First-principles data

compound & space group & case & theory & remark & result \\
\hline
CdCl2-type NiI2(10-11) surface & - & terminated by I over Ni, from the bulk band edges & r2SCAN+U+rVV10 & - & electron affinity (EA) 4.84 eV \\
BaPt2S3 & P41212 & S vacancy, site 8b at 0.17 0.26 0.75 & HSE06 & further charges may be stable & transition level ε(1+/0) measured from the VBM 0.36 eV; transition level ε(1+/0) measured down from the CBM 1.71 eV \\
Zr4Fe2N & Fd-3m & dilute solid solution of silicon & r2SCAN & it replaces Fe; with a chemical potential of -0.3 eV for the replaced atom & E_sol relative to the pure solute element -1.83 eV \\
Sr(SCN)2(111) surface & C2/c & terminated by S over C, from the bulk band edges & r2SCAN & - & IP 6.70 eV \\
CaFe2Si2(101) surface & I4/mmm & terminated by Fe over Si & r2SCAN & - & workfunction 4.28 eV \\
Ruddlesden-Popper Ca2MnO4(110) surface & I41/acd & terminated by O over Ca4Mn2O6 & r2SCAN+U & - & occupied surface-state energy relative to the VBM 0.68 eV; tensile surface stress τ averaged over in-plane directions 1.7 N/m \\
Ca4Nb2O9 & P21/c & interstitial hydrogen & r2SCAN with HSE06 band edges & further charges may be stable & transition level ε(1+/1-) measured from the VBM 4.17 eV; transition level ε(1+/1-) measured down from the CBM 0.78 eV \\
MgGeTe2 & R-3m & Ge on Mg's site, in the growth that favours it most & r2SCAN+rVV10 with HSE06 band edges & further charges may be stable; Its formation energy is below zero at every Fermi level, so either the crystal takes up this defect in bulk, or a competing phase that would limit it isn't listed & defect formation energy at the valence band maximum (q = 0) -0.34 eV \\
Ti5N2(301) surface & C2/c & terminated by Ti over Ti3N2 & r2SCAN & - & tensile surface stress τ averaged over in-plane directions 1.1 N/m \\
Y3MnAlS7(10-10) surface & P63 & terminated by half a plane of Mn over S & r2SCAN & - & sphere-integrated magnetic moment of the topmost manganese atoms 3.94 μ_B \\
ilmenite-type ZnTiO3 & R-3 & - & r2SCAN & - & minimum titanium–oxygen bond distance d_min 1.87 Å; minimum zinc–oxygen bond distance d_min 2.02 Å \\
Y6TeO12 & R-3 & tellurium self-interstitial & r2SCAN with HSE06 band edges & further charges may be stable & transition level ε(6+/4+) measured from the VBM 1.21 eV; transition level ε(6+/4+) measured down from the CBM 3.53 eV; transition level ε(4+/2+) measured from the VBM 2.17 eV; transition level ε(4+/2+) measured down from the CBM 2.58 eV \\
GeSi2As3 & C2/m & phosphorus dopant on an arsenic site, site 4i at 0.33 0 0.33, in the growth that favours it most & r2SCAN+rVV10 with HSE06 band edges & - & ΔHf (EF = E_VBM + Eg/2) -0.05 eV \\
chalcopyrite AgGaSe2(102) surface & - & terminated by Se over Ag2Ga2Se2 & r2SCAN+rVV10 & - & outward displacement of the outermost Se atoms relative to the slab centre 0.42 Å \\
La3BeAlS7 & P63 & (10-10) surface, ending in half a plane of Al over S, from the bulk band edges & HSE06 & - & IP 5.73 eV \\
Cu2RuCl6 & R-3 & - & r2SCAN+rVV10 & - & net magnetic moment μ 0.22 μB per atom \\
Sr2Zr7O16 & R-3 & oxygen vacancy defect, site 6c at 0 0 0.43, in the growth that favours it most & r2SCAN with HSE06 band edges & further charges may be stable & defect formation energy at the valence band maximum (q = +2) -7.58 eV; defect formation energy at the valence band maximum (q = +1) -3.35 eV; defect formation energy at the valence band maximum (q = 0) 0.68 eV \\
beta-B2O3 & Cmc21 & interstitial O & HSE06 & - & transition level ε(1+/0) measured from the VBM 2.41 eV; transition level ε(1+/0) measured down from the CBM 8.23 eV; transition level ε(0/2-) measured from the VBM 4.43 eV; transition level ε(0/2-) measured down from the CBM 6.21 eV \\
Be2Ge2AsP3 & C2 & Sb on Ge's site, in the growth that favours it most & r2SCAN with HSE06 band edges & - & defect formation energy at the valence band maximum (q = +1) 0.45 eV; defect formation energy at the valence band maximum (q = 0) 1.76 eV \\
Sc2Rh5ZnB2 & P4/mbm & dilute solid solution of aluminum & r2SCAN & it replaces Zn; with a chemical potential of -1.38 eV for the replaced atom & E_sol relative to the pure solute element -2.68 eV \\
Th3Tl5(111) surface & Cmcm & terminated by Tl over Tl and Th & r2SCAN & - & workfunction 3.87 eV \\
Sr4Ni & Cmce & - & r2SCAN+rVV10 & - & mean atomic volume 43.9 Å3/atom \\
ordered AlAs0.5P0.5 & P-4m2 & carbon dopant on a phosphorus site, in the growth that favours it most & r2SCAN with HSE06 band edges & - & defect formation energy at the valence band maximum (q = 0) 2.22 eV; defect formation energy at the valence band maximum (q = -1) 2.29 eV \\
Sr5P8 & C2/m & Se on P's site, site 4i at 0.29 0 0.74 & r2SCAN+rVV10 with HSE06 band edges & - & number of unpaired electrons per defect of charge +1 0.00; number of unpaired electrons per defect of charge 0 1; number of unpaired electrons per defect of charge -1 0.00 \\
Nb2Te3O11(010) surface & P21212 & terminated by O over Te & r2SCAN & - & γ_surf 0.76 J/m² \\
KF·2H2O & Pmc21 & fluorine vacancy defect, in the growth that favours it most & r2SCAN+rVV10 with HSE06 band edges & - & defect formation energy at the valence band maximum (q = +1) -3.31 eV; defect formation energy at the valence band maximum (q = -1) 7.65 eV \\
La2ScAlO6 & P21/c & magnesium dopant on a scandium site & DD-RSH-CAM & - & transition level ε(1+/1-) measured from the VBM 1.40 eV; transition level ε(1+/1-) measured down from the CBM 5.53 eV \\
Sr2RhNbO6 & R-3 & - & r2SCAN & - & formation energy from the elements -2.68 eV per atom \\
InGaZnO4 & P2/m & gallium vacancy defect, an ordered alloy & HSE06 & the host may rearrange around v_Ga(0); v_Ga can rearrange into a lower defect & metastable transition level ε(0/1-) measured from the VBM 1.85 eV; metastable transition level ε(0/1-) measured down from the CBM 1.13 eV \\
SrMg3TiN4 & I41/a & Ti vacancy, in the growth that favours it most & r2SCAN with HSE06 band edges & - & defect formation energy at the valence band maximum (q = -3) 11.79 eV; defect formation energy at the valence band maximum (q = -4) 14.17 eV \\
ZB InP & - & phosphorus–cadmium complex (P(In)–Cd(In)) & r2SCAN & - & transition level ε(1+/0) measured from the VBM 0.93 eV; transition level ε(0/1-) measured from the VBM 1.06 eV \\
diamond-cubic Si & - & cobalt diffusing interstitially, q=0, unpaired electrons: 1 & HSE06 & - & Em (3D) 0.17 eV \\